α-CoI2, on the r2SCAN+U+rVV10 structure / PBE0 / calculated smallest direct band-gap energy Eg,dir: 3.44 eV